Computed values

Calculations on Cu3Au-type Pt3Ti with vdW-DF-cx yield a density of states within about 0.4 eV of the Fermi level of 0.722 states/eV per atom. With GAM, we obtain for a neutral W vacancy in ZnWF6 (space group R-3) (32-atom cell) a density of states within about 0.4 eV of the Fermi level of 0.627 states/eV per atom. With LDA, we obtain for the Sr-Ru-Ir-Ga compound SrRuIr2Ga4 (space group R-3m, rhombohedral) a density of states within about 0.4 eV of the Fermi level of 0.410 states/eV per atom. Calculations on Ca replacing Sr in KSr2Nb3O9 (potassium strontium niobium oxide) (space group P-3m1, trigonal) (1/4 substitution) with r²SCAN yield a density of states within about 0.4 eV of the Fermi level of 0.215 states/eV per atom. With r²SCAN, we obtain for the Ti-Co-Ru-Al compound Ti6CoRu7Al2 (space group C2, monoclinic) a density of states within about 0.4 eV of the Fermi level of 0.264 states/eV per atom and an energy of mixing from Ti3Ru4Al and Ti3Co4Al in the I4/mmm structure of -0.373 meV/atom. With PBEsol, we obtain for a neutral Ag vacancy in Au-Ag compound Au5Ag (space group P4/mmm, tetragonal) (24-atom simulation cell) a density of states within about 0.4 eV of the Fermi level of 0.305 states/eV per atom. With r²SCAN, we obtain for Li replacing Zn in Sr-Zn compound Sr4Zn (space group I4/mmm, tetragonal) (1/5 substitution) a density of states within about 0.4 eV of the Fermi level of 1.063 states/eV per atom. Calculations on a neutral Mg vacancy (next to 12 Mg) in Mg-Cu-Al compound Mg14CuAl (space group P-6m2, hexagonal) (48-atom simulation cell) with AM05 yield a density of states within about 0.4 eV of the Fermi level of 0.367 states/eV per atom. With HSEsol, we obtain for Ti4TaV3C4 (titanium tantalum vanadium carbide) (space group R3m, rhombohedral) a density of states within about 0.4 eV of the Fermi level of 0.507 states/eV per atom. Calculations on Au replacing Mg (14-fold site) in Mg-Ag-Al compound Mg3Ag4Al (space group I4/mmm, tetragonal) (with 16.7% gold) with SOGGA yield a density of states within about 0.4 eV of the Fermi level of 0.272 states/eV per atom. Calculations on the Au-Cu-Ga compound Au2CuGa2 (space group Fmm2, orthorhombic) with LDA yield a density of states within about 0.4 eV of the Fermi level of 0.292 states/eV per atom. With r2SCAN+rVV10, we obtain for As replacing Al (site 1 of 2) in D022 titanium trialuminide (1/27 substitution) a density of states within about 0.4 eV of the Fermi level of 0.353 states/eV per atom.